Computed values

| crystal | system | theory | remark | result |
|---|---|---|---|---|
| gaseous MoCpF2 | name: (cyclopentadienyl)difluoromolybdenum | ωB97M-V//ωB97X-D3(BJ) | a ground state's spin is unsure | Mo 4d share of the orbital emptied by vertical ionization 72 %; F 2p share of the orbital emptied by vertical ionization 18 %; C 2p share of the orbital emptied by vertical ionization 5 %; share of the orbital emptied by vertical ionization that lies outside the free atoms' occupied shells 4 %; root-mean-square radius of the orbital emptied by vertical ionization 1.4 Å |
| gaseous MoCl4(OMe) | name: tetrachloro(methoxo)molybdenum | ωB97M-V//ωB97X-D3(BJ) | - | Mo 4d share of the orbital emptied by vertical ionization 60 %; Cl 3p share of the orbital emptied by vertical ionization 37 %; root-mean-square radius of the orbital emptied by vertical ionization 1.7 Å |
| gaseous MoCp | name: (cyclopentadienyl)molybdenum | ωB97M-V//ωB97X-D3(BJ) | - | Mo 4d share of the orbital emptied by vertical ionization 55 %; C 2p share of the orbital emptied by vertical ionization 38 %; share of the orbital emptied by vertical ionization that lies outside the free atoms' occupied shells 5 %; root-mean-square radius of the orbital emptied by vertical ionization 1.9 Å |
| gaseous MoCp2Br2 | name: dibromobis(cyclopentadienyl)molybdenum | ωB97M-V//ωB97X-D3(BJ) | - | Mo 4d share of the orbital emptied by vertical ionization 68 %; Br 4p share of the orbital emptied by vertical ionization 17 %; C 2p share of the orbital emptied by vertical ionization 12 %; root-mean-square radius of the orbital emptied by vertical ionization 1.8 Å |